Simulation summary

formula & space group & system & functional & remark & mean electron effective mass [electron masses] \\
\hline
YSc2InN4 & I-4m2 & - & LDA & - & 0.26 \\
Cs$_{3}$MgCl$_{5}$ & I4/mcm & - & GGA-PBE & - & 0.42 \\
TaVNb$_{2}$O$_{10}$ & Cm & 5 GPa & vdW-DF-cx & doubtful: the cells may differ in a second way, such as a distortion that only some of them made, so their differences needn't come from the stated change & 0.90 \\
Al$_{3}$PAs$_{2}$ & P3m1 & biaxial ε$_{∥}$ = +1%, (11$\bar{2}$0) plane & GGA-PBEsol & doubtful & 0.32 \\
trigonal lithium hexafluorozirconate & - & biaxial ε$_{∥}$ = -1%, (0001) plane & RPBE & doubtful & 4.93 \\
SnGeSi$_{2}$O$_{8}$ & Imm2 & - & MS2 & - & 0.30 \\
BaB2ZrO6 & R-3 & -3% biaxial strain in the (0001) plane & GGA-PBEsol & doubtful & 1.19 \\
SnSi$_{5}$C$_{6}$ & P3m1 & biaxial ε$_{∥}$ = +0.75%, (0001) plane & GFN1-xTB (tight binding) & - & 0.82 \\
P$_{4}$O$_{3}$S$_{3}$ & C2 & - & r2SCAN+D3(BJ)-ATM & - & 0.67 \\
Ba$_{2}$SrTi$_{3}$O$_{9}$ & P4mm & biaxial ε$_{∥}$ = +1.6%, (001) plane & GGA-PBEsol & - & 0.59 \\
B$_{4}$N$_{3}$P & Cm & biaxial ε$_{∥}$ = -1.5%, (001) plane & optB88-vdW & - & 0.45 \\
HfZr$_{4}$O$_{10}$ & R$\bar{3}$m & 15 GPa & r²SCAN & - & 0.86 \\
Al$_{2}$AsSb & R3m & biaxial ε$_{∥}$ = -0.8%, (0001) plane & r²SCAN & - & 0.12 \\
KScZr$_{2}$O$_{6}$ & Pmm2 & - & vdW-DF2 & - & 1.02 \\
PbZnS$_{2}$ & R3m & - & GGA-PBE & - & 0.82 \\
NaLiTaNbO6 & C2 & -1.5% uniaxial strain along [001] & GGA-PBE & doubtful & 3.07 \\